C at the Σ19 (116)[1-10] symmetric tilt grain boundary in bcc Mo, one solute atom per 0.61 nm² | RPBE (remark: the same calculation in r2SCAN missed its lab check) | segregation energy at the most stable site, relative to an interstitial site in bulk Mo (negative = favorable segregation) -2.24 eV